Calculated properties

When InCuBaP2 [I-4m2, no. 119] is calculated with r²SCAN+rVV10, the net magnetization is 0.00 μB per atom.